First-principles data

transition-state theory on ωB97M-V//r2SCAN+rVV10 predicts that the reaction butanal → C4H8O* (in which the surface's O-Si bond parts) on non-crystalline SiO2 with 4.1 surface OH groups per square nanometer (1.45 nm² supercell, gas pressure 10 Pa) (remark: r2SCAN+rVV10 missed its lab check on sticking probabilities; one patch of a glass that a learned potential made; the slab has a lower form; with estimated vibrations) has a log10 of the net rate per site in s⁻¹, ignoring competing reactions (150 °C) of -12.4, a log10 of the net rate per site in s⁻¹, ignoring competing reactions (250 °C) of -10.3, a log10 of the net rate per site in s⁻¹, ignoring competing reactions (350 °C) of -8.9 and a log10 of the net rate per site in s⁻¹, ignoring competing reactions (450 °C) of -7.9.